{"formula": "MoWS2Se2", "sg": "P3m1, trigonal", "case": "neutral Se vacancy defect (VSe) (site 1 of 4), 36-atom supercell", "xc": "r²SCAN+D3(BJ)", "mean outward displacement of first-shell atoms from the defect site [angstrom]": -0.028, "largest displacement magnitude among host-lattice atoms [angstrom]": 0.050}
{"formula": "VSeO4", "sg": "P21/c", "case": "neutral O vacancy (next to 1 Se and 2 V), 48-atom cell", "xc": "r2SCAN meta-GGA", "mean outward displacement of first-shell atoms from the defect site [angstrom]": -0.033, "largest displacement magnitude among host-lattice atoms [angstrom]": 0.223}
{"formula": "YTeF", "sg": "R-3m, rhombohedral", "case": "neutral Y vacancy defect (VY) (next to 6 Te), 24-atom supercell", "xc": "DFT (PBEsol)", "mean outward displacement of first-shell atoms from the defect site [angstrom]": -0.133, "largest displacement magnitude among host-lattice atoms [angstrom]": 0.145}
{"formula": "CdPd5As", "sg": "P4/mmm, tetragonal", "case": "neutral Pd vacancy defect (VPd) (12-fold site), 28-atom supercell", "xc": "r2SCAN meta-GGA", "mean outward displacement of first-shell atoms from the defect site [angstrom]": -0.019, "largest displacement magnitude among host-lattice atoms [angstrom]": 0.059}
{"formula": "Sn2SSe3", "sg": "P3m1, trigonal", "case": "neutral antisite S on the Se sublattice (SSe) (site 1 of 3), 24-atom supercell", "xc": "PBE+D3(BJ)", "mean outward displacement of first-shell atoms from the defect site [angstrom]": -0.021, "largest displacement magnitude among host-lattice atoms [angstrom]": 0.033}
{"formula": "dimagnesium plumbide (Mg2Pb)", "sg": "P-3m1, trigonal", "case": "neutral antisite Mg on the Pb sublattice (MgPb), 27-atom supercell", "xc": "r2SCAN meta-GGA", "mean outward displacement of first-shell atoms from the defect site [angstrom]": -0.044, "largest displacement magnitude among host-lattice atoms [angstrom]": 0.079}
{"formula": "In2SrBaO5", "sg": "Cc, monoclinic", "case": "neutral In vacancy defect (VIn) (4-fold site), 36-atom supercell", "xc": "DFT (PBE)", "mean outward displacement of first-shell atoms from the defect site [angstrom]": 0.531, "largest displacement magnitude among host-lattice atoms [angstrom]": 1.288}
{"formula": "GaAu5", "sg": "R32, rhombohedral", "case": "neutral Ga vacancy defect (VGa), 24-atom supercell", "xc": "DFT (PBEsol)", "mean outward displacement of first-shell atoms from the defect site [angstrom]": -0.026, "largest displacement magnitude among host-lattice atoms [angstrom]": 0.034}